Computed values

| compound | space group | system | method | remark | formation energy [eV] |
|---|---|---|---|---|---|
| Cd8S3Se5 | P3m1 | neutral Cd vacancy (site 1 of 8), 48-atom cell, from the pure elements | DFT (r2SCAN) | - | 4.3 |
| InGa₇Te₃Se₅ | P3m1, No. 156 | neutral vacancy on the Te sublattice (VTe) (site 3 of 3), 48-atom cell, μ_i = μ_i(pure element) | PET-OMAD-S+D3(BJ) (machine-learned potential) | - | 0.4 |
| Sr₃TiAl₂O₉ | P3̄m1, No. 164 | neutral vacancy on the Sr sublattice (VSr) (site 2 of 2), 45-atom cell, μ_i = μ_i(pure element) | DFT (r2SCAN) | - | 10.2 |
| VTa₂NbC₄ | I4̄m2, No. 119 | neutral vacancy on the C sublattice (v_C) (next to 1 Nb, 3 Ta and 2 V), 32-atom cell, μ_i = μ_i(pure element) | PET-OMat-S (machine-learned potential) | - | -0.2 |
| GeSi₃ | P31m, No. 157 | neutral Li at an interstitial site (Liᵢ), supercell size: 72 atoms, chemical potential limit: Si-rich | hybrid DFT (HSE06) | doubtful: it includes the strain energy of another functional's geometry | 0.5 |
| MnIr4Ga3 | I4/mmm | neutral C interstitial, 32-atom cell, from the pure elements | PET-OMat-S (machine-learned potential) | - | 3.1 |
| AuInTe₂ | Pbcn, No. 60 | neutral antisite Te on the In sublattice (TeIn), 32-atom cell, μ_i = μ_i(pure element) | r2SCAN+rVV10+SOC | doubtful: it includes the strain energy of another functional's geometry | 2.2 |
| Ti₂MoPd | Fm3̄m, No. 225 | neutral N at an interstitial site (Nᵢ), 32-atom cell, μ_i = μ_i(pure element) | hybrid DFT (HSE06) | doubtful: it includes the strain energy of another functional's geometry | -0.4 |
| Mn₃WO₆ | R3, No. 146 | neutral vacancy on the O sublattice (VO) (site 2 of 2), 40-atom cell, μ_i = μ_i(pure element) | hybrid DFT (HSE06) | - | 5.1 |
| Cd₈SSe₂Te₅ | Pmm2, No. 25 | neutral antisite Se on the Te sublattice (SeTe) (site 1 of 3), 32-atom cell, μ_i = μ_i(pure element) | DFT-PBEsol | - | -0.4 |
| Pt₅GaP | P4/mmm, No. 123 | neutral interstitial Pt (Ptᵢ), 28-atom cell, μ_i = μ_i(pure element) | DFT (r2SCAN) | - | 3.0 |
| CaLa2CSn | P4/mmm | neutral N interstitial, 30-atom cell, from the pure elements | MS-PBEl | doubtful: it includes the strain energy of another functional's geometry | -0.3 |
| Mg₂Cd₂ZnTe₅ | I4̄m2, No. 119 | neutral vacancy on the Te sublattice (VTe) (next to 4 Cd), 50-atom cell, μ_i = μ_i(pure element) | DFT (r2SCAN) | - | 2.8 |
| Pt₃SSe₂Te₃ | Cm, No. 8 | neutral vacancy on the Se sublattice (VSe) (site 2 of 2), 27-atom cell, μ_i = μ_i(pure element) | MS2 | doubtful: it includes the strain energy of another functional's geometry | 1.8 |
| KNaHg2Br6 | R-3 | neutral Hg vacancy, 40-atom cell, from the pure elements | hybrid DFT (HSE06) | doubtful: it includes the strain energy of another functional's geometry | 3.7 |
| Ta₂WMo | Fm3̄m, No. 225 | neutral antisite W on the Ta sublattice (WTa), 32-atom cell, μ_i = μ_i(pure element) | r2SCAN+SOC | - | 0.1 |
| La₂PdCuGe₂ | P6̄m2, No. 187 | neutral vacancy on the Cu sublattice (VCu), 24-atom cell, μ_i = μ_i(pure element) | SG4 | doubtful: it includes the strain energy of another functional's geometry | 1.1 |
| Sn7Ge9 | P3m1 | neutral Ge vacancy (site 2 of 9), 48-atom cell, Ge-rich | DFT (LDA) | doubtful: it includes the strain energy of another functional's geometry | 1.8 |
| Mg₆Ir | Cmcm, No. 63 | neutral antisite Ir on the Mg sublattice (IrMg) (next to 2 Ir and 7 Mg), supercell size: 42 atoms, chemical potential limit: Ir-rich | DFT-PBEsol | - | 0.6 |
| Pb₂STe | P1̄, No. 2 | neutral antisite Te on the Pb sublattice (TePb) (next to 2 S and 4 Te), 32-atom cell, μ_i = μ_i(pure element) | r2SCAN+rVV10+SOC | doubtful: it includes the strain energy of another functional's geometry | 1.3 |
| Y₂Pd₆B | Fm3̄m, No. 225 | neutral antisite Pd on the Y sublattice (PdY), 36-atom cell, μ_i = μ_i(pure element) | r2SCAN+SOC | - | 2.2 |
| Zr2TiS2Se4 | P3m1 | neutral Se vacancy (site 2 of 4), 36-atom cell, from the pure elements | rVV10 | - | 3.3 |
| Y₂Fe₂CSi₂ | C2/m, No. 12 | neutral vacancy on the Y sublattice (VY), 28-atom cell, μ_i = μ_i(pure element) | DFT (r2SCAN) | - | 4.5 |
| YSc₂Pt₉ | P4/mmm, No. 123 | neutral vacancy on the Pt sublattice (VPt) (site 4 of 4), 24-atom cell, μ_i = μ_i(pure element) | DFT-PBEsol | - | 1.8 |
| MgCd₂ZnSe₄ | P4̄2m, No. 111 | neutral interstitial Cd (Cdᵢ), 32-atom cell, μ_i = μ_i(pure element) | DFT (r2SCAN) | - | 2.6 |
| LaAg3In2 | P63/mmc | neutral La vacancy, 36-atom cell, from the pure elements | hybrid DFT (HSE06) | doubtful: it includes the strain energy of another functional's geometry | 3.1 |
| Mg9LaRh3 | P-1 | neutral Rh-on-Mg antisite (next to 8 Mg and 2 Rh), 26-atom cell, from the pure elements | DFT-PBEsol | - | -0.7 |
| Hf3ZrN | Pm-3m | neutral Zr-on-Hf antisite, 35-atom cell, from the pure elements | mBEEF | doubtful: it includes the strain energy of another functional's geometry | -0.1 |
| Au₃In₄ | C2/m, No. 12 | neutral vacancy on the In sublattice (VIn) (10-fold site), supercell size: 28 atoms, chemical potential limit: Au-rich | DFT (r2SCAN) | - | 0.5 |
| Ge3Si | C2 | neutral Si-on-Ge antisite (site 5 of 5), 24-atom cell, Ge-rich | DFT-PBEsol | - | -0.4 |
| Sc₃Ir₂Ga₃ | P31m, No. 157 | neutral interstitial Ir (Irᵢ), 24-atom cell, μ_i = μ_i(pure element) | PET-OMAD-S (machine-learned potential) | - | -1.5 |
| Zn₇S₄Se₃ | Cm, No. 8 | neutral interstitial S (Sᵢ), 28-atom cell, μ_i = μ_i(pure element) | PET-OMat-S (machine-learned potential) | - | 2.0 |